{"formula": "ZrTiRh2", "sg": "P4/mmm", "xc": "r2SCAN meta-GGA", "resistivity times mean free path along worst axis [×10⁻¹⁶ Ω m²]": 10.5}
{"formula": "LaCoSn5", "sg": "P4/mmm", "xc": "r2SCAN meta-GGA", "volume [Å³/atom]": 24.2}